ScNbAl<sub>4</sub> (F-43m, No. 216) was studied in r2SCAN, where its colour parameter L* equals 80, its CIE 1976 a* coordinate equals 1, its b* equals 2 and its chroma (C*<sub>ab</sub>) equals 2.
Within r2SCAN, Ti<sub>3</sub>Rh<sub>3</sub>Ga<sub>2</sub> (R3m, No. 160) is found to have a ρλ along the worst axis of 185 ×10⁻¹⁶ Ω m² and a degree of spin polarization of the current of 64 %.
Zn<sub>2</sub>PtBr<sub>8</sub> (C2/m, No. 12) was studied in r²SCAN+rVV10, where its effective mass of holes in the b direction equals 0.83 m₀, its hole effective mass at 32 degrees from the direction perpendicular to the ab plane equals 2.8 m₀ and its effective mass of holes in a direction inclined at 7° to [10−1] equals 4.9 m₀.
TaMn (Pm-3m, No. 221) was studied in r2SCAN, where its average volume per atom equals 14.1 Å³ per atom.
Cs<sub>2</sub>Rb<sub>2</sub>HgSb<sub>2</sub> (R-3m, No. 166) was studied in r²SCAN+rVV10, where its ab-plane effective electron mass equals 0.35 m₀ and its electron effective mass m<sub>e</sub>* along the c direction equals 0.22 m₀.
Sr<sub>2</sub>PtGa<sub>3</sub> (P6<sub>3</sub>/mmc, No. 194) was studied in r2SCAN, where its ρλ along the worst axis equals 29.2 ×10⁻¹⁶ Ω m².
C<sub>2</sub>H<sub>15</sub>MgNO<sub>11</sub>S (P-1, No. 2) was studied in r²SCAN+rVV10, where its nearest-neighbour H–O distance equals 0.97 Å, its nearest-neighbour N–H distance equals 1.03 Å, its nearest-neighbour H–C distance equals 1.09 Å, its nearest-neighbour C–O distance equals 1.24 Å, its nearest-neighbour O–S distance equals 1.48 Å and its nearest-neighbour Mg–O distance equals 2.04 Å.
Within r2SCAN, La<sub>3</sub>Mg<sub>5</sub> (Cmmm, No. 65) is found to have an average volume per atom of 29.7 Å³ per atom.
SrRh<sub>12</sub>B<sub>6</sub> (R-3m, No. 166) was studied in r2SCAN, where its 4d orbital population per Rh atom (occupied states) equals 8.1, its rhodium 4d band centre (filled states only, Fermi level at zero) equals -3.13 eV, its 2p orbital population per B atom (occupied states) equals 2.4 and its boron 2p band centre (filled states only, Fermi level at zero) equals -4.42 eV.
Within r2SCAN, MgNbMn<sub>4</sub> (F-43m, No. 216) is found to have a ħω_p (intraband, unscreened) of 2.34 eV, a first (lowest) plasmon energy of 16.31 eV, a plasmonic FOM (−Re ε/Im ε) at 633 nm of 0.21, an opaque-surface solar absorptance α<sub>sol</sub> of 37 %, a VLT (10 nm film) of 18 % and an average interband contribution to Im(ε) in the 800–2500 nm range of 53.
Within r²SCAN+U+rVV10, RbYVBr6 (P-31c) is found to have a nearest-neighbour V–Br distance of 2.66 Å, a nearest-neighbour Y–Br distance of 2.79 Å and a nearest-neighbour Rb–Br distance of 3.36 Å.
Ba<sub>2</sub>CuAgN (P2<sub>1</sub>/m, No. 11) was studied in r²SCAN+rVV10, where its nearest-neighbour Cu–N distance equals 1.86 Å, its nearest-neighbour Cu–Ag distance equals 2.54 Å and its nearest-neighbour Ba–N distance equals 2.59 Å.